Computed values

[HSE] monoclinic hafnium oxide in P2₁/c, ruthenium at an interstitial site (Ruᵢ), charge +3, spin 1/2, about Ci symmetry, nucleus: Hf with 7 O at 2.03 to 2.28 Å and 1 Ru at 2.58 Å, 2.58 Å from the atom with the most spin, mean of 2 alike (remark: hardly checked against measurements for such a metal; the isotropic part lacks core polarization): isotropic ¹⁷⁷Hf hyperfine coupling a = -3.46 MHz, axial ¹⁷⁷Hf hyperfine coupling b (A∥ = a + 2b) = 0.19 MHz